First-principles data

Os/Pt(111) (single adatom) by RPBE (remark: the same calculation in r2SCAN+rVV10 missed its lab check on barriers) -> Ea for hopping along the fast-diffusion direction 0.361 eV
isolated aluminum adatom on the (110) surface of copper subjected to 3% tensile biaxial strain by r2SCAN+rVV10 (remark: not checked against measurements; the adatom is metastable, as it's lower once it enters or rearranges the surface) -> Ea for hopping along the fast-diffusion direction 0.162 eV, hopping diffusion barrier E_hop along the next-easiest direction after the easiest 1.127 eV, surface exchange barrier 0.194 eV